Simulation summary

Task: estimate the phonons alone in PBEsol, with the spins held in order, at 300 K result for intermetallic Fe₄Ni₅ [I4/mmm, #139].
Answer: electron MFP for e-ph scattering ℓ_e-ph(300 K) 56.4 nm and phonon-limited electrical resistivity at 300 K 2.67 μΩ·cm

Q: What does phonons alone in PBEsol, with the spins held in order, at 300 K give for Fe4GaAl3 [Pmmm]?
A: The electron MFP for e-ph scattering ℓ_e-ph(300 K) is 4.8 nm and the phonon-limited electrical resistivity at 300 K is 45.38 μΩ·cm.

Q: What does phonons alone in PBEsol, with the spins held in order, at 300 K give for intermetallic Co₇Ni₈Ga [Pmm2, #25]?
A: The electron MFP for e-ph scattering ℓ_e-ph(300 K) is 46.2 nm and the phonon-limited electrical resistivity at 300 K is 5.26 μΩ·cm.

Task: estimate the phonons alone in PBEsol, with the spins held in order, at 300 K result for Fe5Co2 [R-3m].
Answer: electron MFP for e-ph scattering ℓ_e-ph(300 K) 45.8 nm and phonon-limited electrical resistivity at 300 K 3.19 μΩ·cm